hexagonal Ge₂Ni₆Si (P6̄2m); MACE-MPA-0 (machine-learned potential); isotropic shear modulus μ (Hill approximation): 64.38 GPa; Young's modulus (Voigt–Reuss–Hill average): 172.6 GPa; elastic modulus C11: 286.6 GPa; elastic modulus C12: 146.4 GPa; elastic modulus C13: 155.4 GPa; elastic modulus C33: 183.6 GPa
LuScV2O8 (I-4m2); DFT-PBEsol; hole eff. mass (directional harmonic avg.): 5.252 m₀; isotropic shear modulus μ (Hill approximation): 53.19 GPa; Young's modulus (Voigt–Reuss–Hill average): 142.9 GPa; maximum zone-centre vibrational frequency of the computational cell: 924.4 cm^-1; enthalpy of mixing ΔH_mix from the I41/amd end members ScVO₄ and LuVO₄: 7.329 meV per atom; Poisson's ratio (Hill): 0.344
BiSbSe2Te (P21/m), at 3 GPa; r²SCAN+D3(BJ); maximum first-shell bond length around antimony: 2.751 Å; relative change in volume ΔV/V0: -7.148 %
trigonal C₄Mo₇V (P3m1); PET-OMat-S (machine-learned potential); bulk elastic modulus: 246 GPa
tetragonal AsClMg₄Se₂ (I4/mmm); DFT-PBEsol; Debye temperature ΘD from the average sound velocity: 368.7 K
monoclinic Ga₂SSe₂ (Cm), -1.5% biaxial strain in the (100) plane; rVV10; volume: 22.9 Å³/atom
hexagonal BiPSc₂ (P6₃/mmc), +1% biaxial strain in the (11-20) plane; PET-OMAD-S (machine-learned potential); lowest zone-center optical phonon frequency (negative if imaginary): 50.67 cm^-1
rhombohedral Cl₆KV (R3̄), on the lattice of RbVCl6; DFT-PBEsol; lowest zone-center optical phonon frequency (negative if imaginary): 36.23 cm^-1
orthorhombic Ra₃SrTe₄ (Cmmm); DFT (LDA); hole eff. mass (directional harmonic avg.): 0.341 m₀
monoclinic CaI₃Tl (P2₁/m); DFT (LDA); computed band-gap energy: 2.76 eV
hexagonal SZn, +4.5% shear strain between [1-100] and [0001]; HISS; computed band-gap energy: 3.91 eV; vs lab value: unstrained SZn (2H, P63mc): band gap 3.91 eV (2 K, gap at Gamma)
K2RbBiF6 (R3), +3% biaxial strain in the (11-20) plane, other dimensions held; r²SCAN+D3(BJ)-ATM; computed direct band gap: 5.338 eV
tetragonal Cu₂GaMg (P4/mmm); SevenNet-l3i5 (machine-learned potential) (remark: doubtful: it relaxed to a cell whose proportions differ from the given one's by over 8%); formation energy: -0.14 eV per atom
tetragonal FeHgZr₂ (P4/mmm); DFT-HSE06 (remark: doubtful: it relaxed to a cell whose proportions differ from the given one's by over 8%); formation energy: -0.15 eV per atom
tetragonal Ge₂Si (I4̄m2), +1.5% shear strain between [001] and [110]; Tersoff (force field); energy relative to the unstrained structure: 1.049 meV per atom; shear stress: 1.035 GPa
hexagonal C₂Mo₄SiZn (P6̄m2); PET-MAD-S 1.6 (machine-learned potential); lowest zone-center optical phonon frequency (negative if imaginary): 84.35 cm^-1
rhombohedral S₂V (R3̄m), -0.8% biaxial strain in the (0001) plane; HSE06+D3(BJ); computed band-gap energy: 0.00 eV
tetragonal CsSbSr (P4/nmm); DFT (LDA); formation energy: -0.86 eV per atom
MgZrTiO5 (Cmc21), at 2 GPa; rigid-ion Morse (force field); volume: 12.6 Å³/atom
RbGaPH (P63mc), on the lattice of RbAlPH; DFT-r2SCAN; ε(0): 8.8
hexagonal ScTe (P6₃/mmc), at 1.5 GPa; HLE17; average DOS within approximately ±0.2 eV of the Fermi level: 0.764 states/eV per atom
Na2CdSnSTe3 (Cm); DFT-PBEsol; average first-shell bond length around the Cd site: 2.561 Å
tetragonal AgIrSn₄ (P4/mmm); DFT (LDA); average DOS within approximately ±0.4 eV of the Fermi level: 0.449 states/eV per atom
WMoSn (I4/mmm), -0.5% biaxial strain in the (001) plane; DFT-r2SCAN; ε⊥ (normal to the (001) plane): 0.387 %
tetragonal BeCd₄S₅ (I4̄m2); DFT-PBEsol; CBM effective mass: 0.16 m₀
tetragonal As₄In₂MgSn (I4̄2m), +1.5% biaxial strain in the (001) plane; DFT (LDA) (remark: doubtful: the gap is so narrow that the bands may be crossed or inverted); computed direct band gap: 0.015 eV
orthorhombic Cr₄V₃W₅ (Imm2); r²SCAN+rVV10; volume: 13.7 Å³/atom
cubic PtZnZr₆ (Pm3̄); DFT-PBEsol; volume: 19.7 Å³/atom
LuScTe2BrCl (Pmm2), +1.5% biaxial strain in the (001) plane; rVV10; energy relative to the unstrained structure: 4.017 meV per atom; ⟨σ∥⟩ (tension positive): 1.322 GPa
RbLiMgSe2 (I-4m2); DFT-PBEsol; maximum zone-centre vibrational frequency of the computational cell: 416.7 cm^-1
TiNbSi2 (C2/m); DFT-PBEsol; lowest zone-center optical phonon frequency (negative if imaginary): 28.70 cm^-1
orthorhombic GaPSc₂ (Cmcm), +1% biaxial strain in the (001) plane, other dimensions held; optPBE-vdW; computed band-gap energy: 0.00 eV